Computed values

thallium calcium bromide (space group Cmcm, No. 63)
functional: r²SCAN+rVV10
closest Ca–Br contact distance: 2.85 angstrom
closest Tl–Br contact distance: 3.26 angstrom

(ClO2)BF4 (space group Cc, No. 9)
functional: r²SCAN+rVV10
average Bader charge of B: 2.52 e
average Bader charge of Cl: 2.46 e
average Bader charge of O: -0.85 e
average Bader charge of F: -0.82 e

Cs2NaAmCl6 (space group Fm-3m, No. 225)
functional: r²SCAN+rVV10
CBM effective mass: 7.80 m₀

SrSn2Br6·5H2O (space group C2/c, No. 15)
functional: r²SCAN+rVV10
electron occupation of the 5s subshell per tin atom: 1.9
VBM-referenced center of mass of the occupied Sn 5s partial DOS: -4.57 eV
electron occupation of the 5p subshell per tin atom: 1.2
VBM-referenced center of mass of the occupied Sn 5p partial DOS: -2.58 eV
electron occupation of the 2p subshell per oxygen atom: 5.0
VBM-referenced center of mass of the occupied O 2p partial DOS: -4.92 eV

Ta6NbPt (space group Amm2, No. 38)
functional: DFT-r2SCAN
V/N: 17 Å³/atom

Ca2AgAu3Ge4 (space group P-4m2)
functional: DFT-r2SCAN
electron occupation of the 4d subshell per silver atom: 9.8
centre of gravity of the occupied Ag 4d states with respect to the Fermi energy: -5.17 eV
electron occupation of the 5d subshell per gold atom: 9.6
centre of gravity of the occupied Au 5d states with respect to the Fermi energy: -5.26 eV
electron occupation of the 4s subshell per germanium atom: 1.7
centre of gravity of the occupied Ge 4s states with respect to the Fermi energy: -8.51 eV

UAl (space group Pmma, No. 51)
functional: DFT-r2SCAN
DOS(EF): 1.14 per eV per atom

CuAgGa (space group C2/m, No. 12)
functional: DFT-r2SCAN
free-carrier plasma frequency: 7.11 eV
√⟨v_F²⟩: 10.9 ×10⁵ m/s
ρ·λ: 11.0 ×10⁻¹⁶ Ω m²
minimum unscreened plasma frequency: 6.47 eV
Drude plasma energy (maximum over directions): 8.15 eV
electrical resistivity times electron mean free path (ρ·λ) for transport along the best axis: 8.69 ×10⁻¹⁶ Ω m²